Simulation summary

Q: What does optB88-vdW//rev-vdW-DF2 give for Al(C2H5)3 adsorbed on Al-terminated θ-CuAl2(001) precovered with 1.1 acac per nm² (1.83 nm² cell, acac: acetylacetonate) (remark: the same calculation in rev-vdW-DF2 missed its lab check on clean surfaces; the surface itself rearranges; it may split as it lands)?
A: The adsorption energy E_ads (negative = bound) is -1.58 eV.

Task: estimate the r²SCAN+rVV10 result for the reaction AsH3(g) + Cl* → AsH2* + HCl(g) (exchange with a surface group; the two bonds swap partners) at a surface Si atom on Si(110) with chlorine termination (1.25 nm² surface cell) (remark: includes the strain of a crowded layer; so low a frequency is only rough).
Answer: TS imaginary frequency (lower bound) 32 cm-1